Computed values

TlHgAlF6 (Imma) by DFT-r2SCAN => r2SCAN-calculated gap in the absence of spin-orbit effects 3.36 eV
YSeS (Immm) by DFT-r2SCAN => r2SCAN-calculated gap in the absence of spin-orbit effects 0.71 eV
KAu(N3)4 (C2/c) by DFT-r2SCAN => r2SCAN-calculated gap in the absence of spin-orbit effects 1.75 eV
Hf2Sb2S7 (Imm2) by DFT-r2SCAN => r2SCAN-calculated gap in the absence of spin-orbit effects 1.27 eV
ordered Cs2Ga2.5Al0.5 (C2) by DFT-r2SCAN => r2SCAN-calculated gap in the absence of spin-orbit effects 0.38 eV
RbYSi2O6 (C2/c) by DFT-r2SCAN => r2SCAN-calculated gap in the absence of spin-orbit effects 5.75 eV
C32H40N2S2 (P-1) by DFT-r2SCAN => r2SCAN-calculated gap in the absence of spin-orbit effects 1.89 eV
C6H12Cl4Hg2N4 (Fddd) by DFT-r2SCAN => r2SCAN-calculated gap in the absence of spin-orbit effects 2.82 eV
C2H2CuN3 (P-1) by DFT-r2SCAN => r2SCAN-calculated gap in the absence of spin-orbit effects 2.15 eV
Cs4CdP2 (R-3m) by DFT-r2SCAN => r2SCAN-calculated gap in the absence of spin-orbit effects 1.06 eV
RbLaW2O8 (C2/m) by DFT-r2SCAN => r2SCAN-calculated gap in the absence of spin-orbit effects 4.12 eV
BaCu2S2 (P-3m1) by DFT-r2SCAN => r2SCAN-calculated gap in the absence of spin-orbit effects 1.15 eV [expt.: BaCu2S2 (phase not stated): band gap = 2.3 eV]
SrCuAs (I4_1md) by DFT-r2SCAN => r2SCAN-calculated gap in the absence of spin-orbit effects 0.20 eV
CaBi2S4 (Pnma) by DFT-r2SCAN => r2SCAN-calculated gap in the absence of spin-orbit effects 1.81 eV
CsBiHg2S4 (I222) by DFT-r2SCAN => r2SCAN-calculated gap in the absence of spin-orbit effects 1.63 eV
K2MgSnPo4 (I-42m) by DFT-r2SCAN => r2SCAN-calculated gap in the absence of spin-orbit effects 0.82 eV
K3LuV2O8 (P2_1/m) by DFT-r2SCAN => r2SCAN-calculated gap in the absence of spin-orbit effects 3.96 eV
K2NaBO3 (C2) by DFT-r2SCAN => r2SCAN-calculated gap in the absence of spin-orbit effects 3.58 eV
Sr2CeCu2S5 (C2/m) by DFT-r2SCAN => r2SCAN-calculated gap in the absence of spin-orbit effects 0.38 eV
Rb3KCaCl6 (R-3c) by DFT-r2SCAN => r2SCAN-calculated gap in the absence of spin-orbit effects 5.92 eV
CaLaAlO4 (I4mm) by DFT-r2SCAN => r2SCAN-calculated gap in the absence of spin-orbit effects 3.45 eV
Li3Mg5GeSb3 (R3m) by DFT-r2SCAN => r2SCAN-calculated gap in the absence of spin-orbit effects 1.06 eV
UH12C8O6 (P-1) by DFT-r2SCAN => r2SCAN-calculated gap in the absence of spin-orbit effects 2.72 eV
C8H11N3O4 (P2_1) by DFT-r2SCAN => r2SCAN-calculated gap in the absence of spin-orbit effects 3.15 eV